{"compound": "YNi2In", "space_group": "#194", "method": "SevenNet-0 (machine-learned potential)", "incompressibility [GPa]": 100}
{"compound": "Zn2CdSe2Te", "space_group": "#36", "method": "GGA-PBEsol", "remark": "doubtful", "εs": 11.0}